Simulation summary

- Ba2Mg2Bi3 in C2/m: DFT-HSE06 calculated minimum vertical gap between the valence and conduction bands 0.52 eV, calculated Eg^SOC 0.14 eV, calculated lowest direct energy gap with spin–orbit effects 0.14 eV
- Na4BaPd3F12 in Im-3: DFT-HSE06 calculated minimum vertical gap between the valence and conduction bands 3.81 eV, calculated Eg^SOC 3.77 eV
- LiCuTe in P4/nmm: DFT-r2SCAN calculated minimum vertical gap between the valence and conduction bands 1.82 eV, calculated Eg^SOC 1.34 eV
- MnPO4 in P-1: DFT-HSE06 calculated minimum vertical gap between the valence and conduction bands 3.30 eV
- KFeGaF6 in C2/c: DFT-HSE06 calculated minimum vertical gap between the valence and conduction bands 3.88 eV
- silver tetrafluoroborate in Cmcm: DFT-r2SCAN calculated minimum vertical gap between the valence and conduction bands 3.79 eV
- FrBi2Cl7 in Cmmm: r2SCAN+rVV10 calculated minimum vertical gap between the valence and conduction bands 2.43 eV, calculated Eg^SOC 1.57 eV, calculated lowest direct energy gap with spin–orbit effects 1.65 eV
- InPaV2O8 in I-4: DFT-HSE06 calculated minimum vertical gap between the valence and conduction bands 2.26 eV, calculated Eg^SOC 2.18 eV
- Fr2LiLuCl6 in Fm-3m: DFT-HSE06 calculated minimum vertical gap between the valence and conduction bands 6.77 eV, calculated Eg^SOC 6.63 eV, calculated lowest direct energy gap with spin–orbit effects 6.63 eV
- Sr2PdZrO6 in P2_1/c: DFT-HSE06 calculated minimum vertical gap between the valence and conduction bands 2.97 eV, calculated Eg^SOC 2.93 eV
- BaAgCmSe3 in Cmcm: DFT-HSE06 calculated minimum vertical gap between the valence and conduction bands 2.40 eV, calculated Eg^SOC 1.99 eV
- Cs2GaH3P4O14 in P2_1/c: DFT-HSE06 calculated minimum vertical gap between the valence and conduction bands 7.09 eV, calculated Eg^SOC 7.09 eV
- KLiInAs2 in C2/m: DFT-HSE06 calculated minimum vertical gap between the valence and conduction bands 0.67 eV, calculated Eg^SOC 0.59 eV
- Na3GaS3 in P2_1/c: DFT-HSE06 calculated minimum vertical gap between the valence and conduction bands 4.04 eV, calculated Eg^SOC 3.98 eV
- Cs3PdBr5 in P4/mbm: r2SCAN+rVV10 calculated minimum vertical gap between the valence and conduction bands 1.90 eV
- RbNa2PS4 in P-42_1c: DFT-HSE06 calculated minimum vertical gap between the valence and conduction bands 3.60 eV, calculated Eg^SOC 3.60 eV